Calculated properties

When the (311) surface of Ca6HfO8 (space group Fm-3m) is calculated with r²SCAN, the surface energy per unit area is 1.45 J/m2.
When KLiO2(10-12) surface (space group P63/mmc) is calculated with r²SCAN, the surface energy per unit area is 0.34 J/m2.
We ran r2SCANh on MgAl2SiAs4 (space group Pc) (remark: without LO-TO splitting) and found that its top zone-centre optical mode is 410 cm^-1.
When LiAlMo2N4 (space group P-3m1) is calculated with r²SCAN, the total magnetic moment per atom is 0.00 μB/atom.
We ran r2SCAN+U on Pb2CoMnO6 (space group R3) and found that its shear modulus is 54 GPa and its Young's modulus of elasticity is 142 GPa.
When T1-pentamolybdenum trisilicide(211) surface is calculated with r²SCAN, the surface energy per unit area is 2.53 J/m2.
When CrHfAsO6 (space group P-31c) is calculated with r2SCAN+U, the volume per atom is 10.4 Å³/atom.
We ran r²SCAN on Be2Al2O5 (space group Cm) and found that its K0 is 126 GPa.
When CuB4As3S2 (space group I-4m2) (temperature: 300) is calculated with r²SCAN, the κL along c at 300 K (r2SCAN-BTE) is 10.77 W/(m·K).
We ran r²SCAN on CuZn2GaTe4 (space group I-42m) and found that its total magnetic moment per atom is 0.00 μB/atom.
When WBO3 (space group C2/c) is calculated with r2SCAN+U, the total magnetic moment per atom is 0.00 μB/atom.
When CaPt2Be2 (space group I4/mmm) is calculated with LDA, the ρ_calc is 10.12 g/cm^3, the energy above the convex hull of competing phases is 48 meV/atom and the total density of states (TDOS) at EF is 0.22 per eV per atom.
When CuPtO2 (space group Pmna) (temperature: 300) is calculated with r2SCAN+U, the four-phonon contribution to the total scattering rate of heat-carrying phonons at 300 K (BTE, r2SCAN+U) is 13.9 %, the Λ50 (r2SCAN+U phonon BTE, 300 K) is 194.7 nm and the Δκ_lat/κ_lat on full isotopic enrichment of every element (r2SCAN+U, 300 K) is 2.3 %.
We ran r2SCAN+rVV10 on CdZn3(CN2)4 (space group C222) and found that its total magnetic moment per atom is 0.00 μB/atom.
When beryllium chromate (space group I-4) is calculated with r2SCAN+U, the electronic part of the relative permittivity (εel) is 3.12, the lowest optical phonon frequency at Γ is 111 cm^-1 and the frequency of the highest optical mode at the Γ point (LO–TO splitting included) is 1067 cm^-1.
We ran r²SCAN on Pb3Re3O11 (space group Pn-3) and found that its formation energy from the elements is -1.51 eV atom⁻¹.